With r²SCAN+rVV10, we obtain for Pb$_{2}$WO$_{5}$ [C2/m, no. 12] a bulk modulus of 40 GPa.